r²SCAN run on O at the Σ9 (221)[1-10] symmetric tilt grain boundary in fcc Rh, one solute atom per 0.87 nm² (remark: not checked against measurements; the host has moments that may be an artifact) finished: solute segregation energy at the fracture surface, lowest-energy site of both surfaces, relative to an interstitial site in bulk Rh (negative means attraction to the surface) = -3.30 eV